{"compound": "BaPtSe₆", "space_group": "P1̄", "method": "vdW-DF-cx", "harmonic average of the effective mass of holes over crystal directions [m₀]": 0.839}
{"compound": "AgCuAl₂S₄", "space_group": "I4̄2m", "method": "SOGGA11", "harmonic average of the effective mass of holes over crystal directions [m₀]": 0.585}
{"compound": "TlPbGaF₆", "space_group": "P3", "method": "TASK", "harmonic average of the effective mass of holes over crystal directions [m₀]": 1.808}
{"compound": "ZnGa₂O₄", "space_group": "Cmcm", "method": "DFT-PBEsol", "harmonic average of the effective mass of holes over crystal directions [m₀]": 1.377}
{"compound": "Sc₂Se₂Te", "space_group": "Immm", "method": "DFT-PBEsol", "harmonic average of the effective mass of holes over crystal directions [m₀]": 0.212, "VRH shear modulus G [GPa]": 30.34, "VRH Young's modulus [GPa]": 74.36, "polycrystalline Poisson's ratio ν (Hill average)": 0.226, "aggregate compressional wave velocity V_P [km/s]": 4.206}
{"compound": "MgGeZn₂SO₃", "space_group": "Pmm2", "method": "r2SCAN+rVV10", "remark": "doubtful", "harmonic average of the effective mass of holes over crystal directions [m₀]": 3.712}
{"compound": "TaInF₆", "space_group": "Fm3̄m", "method": "WC", "harmonic average of the effective mass of holes over crystal directions [m₀]": 1.027}
{"compound": "MgGa2SnN4", "space_group": "I-42m", "method": "DFT-r2SCAN", "harmonic average of the effective mass of holes over crystal directions [m₀]": 0.421}
{"compound": "KSrHgP", "space_group": "F4̄3m", "method": "DFT-PBEsol", "harmonic average of the effective mass of holes over crystal directions [m₀]": 0.295, "VRH shear modulus G [GPa]": 20.78, "VRH Young's modulus [GPa]": 51.86, "C11 [GPa]": 62.25, "C12 [GPa]": 20.25}
{"compound": "NaLiAgSb", "space_group": "F4̄3m", "method": "DFT-r2SCAN", "harmonic average of the effective mass of holes over crystal directions [m₀]": 0.096}
{"compound": "CsScO₂", "space_group": "P6₃/mmc", "method": "TASK", "harmonic average of the effective mass of holes over crystal directions [m₀]": 1.128}
{"compound": "K₂TiBr₄Cl₂", "space_group": "I4/mmm", "method": "optB88-vdW", "remark": "doubtful", "harmonic average of the effective mass of holes over crystal directions [m₀]": 1.017}
{"compound": "CsRbLi4AsP", "space_group": "Pmm2", "method": "rSCAN", "remark": "doubtful", "harmonic average of the effective mass of holes over crystal directions [m₀]": 0.493}
{"compound": "CdGa₄Sb₄Se", "space_group": "R3m", "method": "DFT-r2SCAN", "harmonic average of the effective mass of holes over crystal directions [m₀]": 0.069}
{"compound": "AgAsO₃", "space_group": "C2/m", "method": "BEEF-vdW", "remark": "doubtful", "harmonic average of the effective mass of holes over crystal directions [m₀]": 0.765}
{"compound": "BaSrPb₄Te₆", "space_group": "C2/m", "method": "DFT-PBEsol", "harmonic average of the effective mass of holes over crystal directions [m₀]": 0.181, "VRH shear modulus G [GPa]": 20.48, "VRH Young's modulus [GPa]": 52.52, "highest zone-center phonon frequency of the computed cell [1/cm]": 146.6, "ΔE_mix vs. Immm SrPb₂Te₃ and Immm BaPb₂Te₃ [meV/atom]": -0.531, "polycrystalline Poisson's ratio ν (Hill average)": 0.282}
{"compound": "CaCd2ZnO4", "space_group": "Imma", "method": "DFT-PBEsol", "remark": "doubtful", "harmonic average of the effective mass of holes over crystal directions [m₀]": 0.803}
{"compound": "ZrVSi₂O₇", "space_group": "C2", "method": "DFT-PBEsol", "remark": "doubtful", "harmonic average of the effective mass of holes over crystal directions [m₀]": 6.258}
{"compound": "Sc₂HfO₅", "space_group": "Cmcm", "method": "DFT-r2SCAN", "harmonic average of the effective mass of holes over crystal directions [m₀]": 1.617}
{"compound": "YCuS2", "space_group": "P3m1", "method": "TASK", "harmonic average of the effective mass of holes over crystal directions [m₀]": 0.778}
{"compound": "Zn₂HgPI₃", "space_group": "Pm", "method": "DFT-r2SCAN", "harmonic average of the effective mass of holes over crystal directions [m₀]": 0.526}
{"compound": "PbMgS₂", "space_group": "C2/m", "method": "HLE16", "harmonic average of the effective mass of holes over crystal directions [m₀]": 0.439}
{"compound": "Au₂SiS₃", "space_group": "Cc", "method": "r2SCAN+rVV10", "harmonic average of the effective mass of holes over crystal directions [m₀]": 0.620}
{"compound": "RbTlGe₂Cl₆", "space_group": "R3", "method": "DFT-PBEsol", "harmonic average of the effective mass of holes over crystal directions [m₀]": 0.308, "VRH shear modulus G [GPa]": 4.19, "VRH Young's modulus [GPa]": 10.88, "C11 [GPa]": 14.01, "C12 [GPa]": 6.66}